DFT results

Ga₂BN₂P [Imm2, #44], (100) facet, 4.8 Å thick film by r2SCAN => γ_surf 1.37 J m-2
Mg₃YCu₃ [P6₃/m, #176], (0001) facet, 4.4 Å thick film by SOGGA (remark: doubtful: it includes the strain energy of another functional's geometry) => γ_surf 1.20 J m-2
B₂PAs [I4̄2d, #122], (110) facet, 6.6 Å thick film by HISS (remark: doubtful: it includes the strain energy of another functional's geometry) => γ_surf 1.98 J m-2
SrPdF₆ [R3̄m, #166], (112̄0) facet, 14.5 Å thick film by r2SCAN => γ_surf 0.25 J m-2